* KSb4F13 (I4/m): HSE06 calculated minimum direct energy gap 6.16 eV
* Mn₂CuF₆ (P4₂/mnm): r2SCAN+U enthalpy of formation -2.56 eV atom⁻¹